DFT results

- pristine Mo(110), reaction MoO2Cl2 → MoOCl2* + O* at a full inhibitor layer of acetic acid (bound by AcOH → C2H3O* + O* + ½ H2; 3.9 per nm²), 1.54 nm² cell, gas at 10 Pa: transition-state theory on r2SCAN+rVV10 (remark: not checked against measurements; its electronic state is in doubt; the product can fall back, so it assumes a further step that takes 1 s; with estimated vibrations) log10(net TOF / s⁻¹) at 250 °C, without competing reactions 4.2, log10(net TOF / s⁻¹) at 400 °C, without competing reactions 3.8, log10(net TOF / s⁻¹) at 550 °C, without competing reactions 1.7
- pristine W(110), reaction HfCp(NMe2)3 → Hf(C5H5)(NMe2)2* + NMe2* (HfCp(NMe2)3 = (cyclopentadienyl)tris(dimethylamido)hafnium) at a full inhibitor layer of 3-hexyne (bound by hexyne → C6H9* + ½ H2; 3.4 per nm²), 1.48 nm² cell, gas at 10 Pa: transition-state theory on optB88-vdW//r2SCAN+rVV10 (remark: not checked against measurements; from a constrained structure, not a true saddle; the final products' energy is unknown; the inhibitors move aside, over an unknown barrier; with estimated vibrations) log10(net TOF / s⁻¹) at 150 °C, without competing reactions -54.5, log10(net TOF / s⁻¹) at 250 °C, without competing reactions -45.4, log10(net TOF / s⁻¹) at 350 °C, without competing reactions -39.3
- TiN (100), bare, reaction BuCHCH2 → C6H11* + H* (by C-H scission, with the H going to the surface's N; BuCHCH2 = 1-hexene), 1.16 nm² cell, gas at 10 Pa: transition-state theory on r2SCAN+rVV10 (remark: this method missed its lab check on sticking probabilities; crowded by its periodic images; the product can fall back, so it assumes a further step that takes 1 s; with estimated vibrations) log10(net TOF / s⁻¹) at 150 °C, without competing reactions -13.8, log10(net TOF / s⁻¹) at 250 °C, without competing reactions -13.9, log10(net TOF / s⁻¹) at 350 °C, without competing reactions -13.8, log10(net TOF / s⁻¹) at 450 °C, without competing reactions -13.8
- SiOCH, modeled as methylated amorphous SiO2 with 2.8 Si-CH3 and 1.4 OH per nm², reaction OH* + ethanedithiol → C2H5S2* + H2O (ethanedithiol = 1,2-ethanedithiol), 1.45 nm² cell, gas at 10 Pa: transition-state theory on r2SCAN+rVV10 (remark: this method missed its lab check on sticking probabilities; a lower path may exist; one patch of a glass that a learned potential made; the slab may have a lower form; with estimated vibrations) log10(net TOF / s⁻¹) at 150 °C, without competing reactions -12.1, log10(net TOF / s⁻¹) at 250 °C, without competing reactions -9.8, log10(net TOF / s⁻¹) at 350 °C, without competing reactions -8.3, log10(net TOF / s⁻¹) at 450 °C, without competing reactions -7.2
- pristine Cu(111), reaction Hf(NEtMe)4 → Hf(NEtMe)3* + NEtMe* (Hf(NEtMe)4 = tetrakis(ethylmethylamido)hafnium) at a full inhibitor layer of pyridine (bound by pyridine → C5H4N* + ½ H2; 4.7 per nm²), less one molecule per cell,, 1.48 nm² cell, gas at 10 Pa: transition-state theory on r2SCAN+rVV10 (remark: not checked against measurements; from a constrained structure, not a true saddle; the final products' energy is unknown; with estimated vibrations) log10(net TOF / s⁻¹) at 150 °C, without competing reactions -34.4, log10(net TOF / s⁻¹) at 250 °C, without competing reactions -29.0, log10(net TOF / s⁻¹) at 350 °C, without competing reactions -25.2
- pristine Ru(0001), reaction CoCp2 → C10H9Co* + H* (by C-H scission; CoCp2 = bis(cyclopentadienyl)cobalt), 1.01 nm² cell, gas at 10 Pa: transition-state theory on rev-vdW-DF2//r2SCAN+rVV10 (remark: this method missed its lab check on sticking probabilities; assumes that the H is carried off) log10(net TOF / s⁻¹) at 150 °C, without competing reactions 4.3, log10(net TOF / s⁻¹) at 250 °C, without competing reactions 4.2, log10(net TOF / s⁻¹) at 350 °C, without competing reactions 4.2, log10(net TOF / s⁻¹) at 450 °C, without competing reactions 4.2
- amorphous HfO2 with 6.7 OH per nm², reaction OH* + Hacac → acac* + H2O (Hacac = acetylacetone (enol)), 1.19 nm² cell, gas at 10 Pa: transition-state theory on optB88-vdW//r2SCAN+rVV10 (remark: r2SCAN+rVV10 missed its lab check on sticking probabilities; one patch of a glass that a learned potential made) log10(net TOF / s⁻¹) at 150 °C, without competing reactions 4.4, log10(net TOF / s⁻¹) at 250 °C, without competing reactions 4.4, log10(net TOF / s⁻¹) at 350 °C, without competing reactions 4.3, log10(net TOF / s⁻¹) at 450 °C, without competing reactions 4.3
- amorphous Si3N4 with 4.3 NH2 and 4.3 NH per nm², reaction N-[C4H8O]* + RuCp2 → N-Ru(C5H5)* + [C4H8O]C5H5* (RuCp2 = bis(cyclopentadienyl)ruthenium) at a full inhibitor layer of butanal (bound by butanal → C4H8O*; 0.9 per nm²), 1.16 nm² cell, gas at 10 Pa: transition-state theory on rev-vdW-DF2//r2SCAN+rVV10 (remark: not checked against measurements; a higher saddle may lie on the way; from a constrained structure, not a true saddle; its edge-sharing tetrahedra may be unusually reactive; one patch of a glass that a learned potential made; the product can fall back, so it assumes a further step that takes 1 s; the slab has a lower form; with estimated vibrations) log10(net TOF / s⁻¹) at 150 °C, without competing reactions -35.7, log10(net TOF / s⁻¹) at 250 °C, without competing reactions -30.0, log10(net TOF / s⁻¹) at 350 °C, without competing reactions -27.3
- amorphous Al2O3 with 7.2 OH per nm², reaction O-H* + MoF6 → O-MoF5* + HF at a full inhibitor layer of butylphosphonic acid (bound by BuPO3H2 + OH* → PC4H10O3* + H2O; 5.4 per nm²), 1.11 nm² cell, gas at 10 Pa: transition-state theory on r2SCAN+rVV10 (remark: not checked against measurements; from a constrained structure, not a true saddle; one patch of a glass that a learned potential made; the final products' energy is unknown; the reference layer relaxed to a lower form; the slab has a lower form; with estimated vibrations) log10(net TOF / s⁻¹) at 250 °C, without competing reactions -44.7, log10(net TOF / s⁻¹) at 400 °C, without competing reactions -35.0, log10(net TOF / s⁻¹) at 550 °C, without competing reactions -28.8